According to GGA-PBEsol, the (100) surface of Sc2SnO2 (I4/mmm) (7.1 Å film) has a vacuum work function of 3.2 eV.
According to r2SCAN+SOC, the (010) surface of Ti2Ru (Cmcm) (13.2 Å film) has a vacuum work function of 4.4 eV.
According to vdW-DF3-opt1, the monoclinic Ti$_6$C$_5$O(010) surface (C2/m) (film 13.6 angstroms in thickness) has a vacuum work function of 4.2 eV.
At the HSE level, the tetragonal NbRu$_5$Si$_4$(110) surface (P4/mmm) (film 6.2 angstroms in thickness) shows a vacuum work function of 4.7 eV.
According to HSE, the (100) surface of HfNb2N (P4/nmm) (6.5 Å film) has a vacuum work function of 3.6 eV.
According to SOGGA, a (100) surface slab of CaPtAl (~7 Å thick, outermost Al replaced by Sn) has a vacuum work function of 3.9 eV.
According to r²SCAN, the tetragonal Pb$_2$CdSnTe$_4$(110) surface (P4mm) (film 15.8 angstroms in thickness) has a vacuum work function of 4.4 eV.
At the r²SCAN level, the CsCl-type neptunium arsenide(110) surface (Pm-3m) (film 14.6 angstroms in thickness) shows a vacuum work function of 3.8 eV.
At the r²SCAN level, the (110) surface of MgZrPtPd (F-43m) (9.2 Å film) shows a vacuum work function of 4.0 eV.
At the AM05 level, the (110) surface of TiTcCoSn (F-43m) (8.7 Å film) shows a vacuum work function of 4.1 eV.
At the DFT-LDA level, a (001) surface slab of chromium tetraphosphide (thickness t ≈ 11 Å) shows a vacuum work function of 5.4 eV.
According to HSE12s, the tetragonal BaPd$_2$Sb$_2$(100) surface (P4/nmm) (film 4.7 angstroms in thickness) has a vacuum work function of 3.6 eV.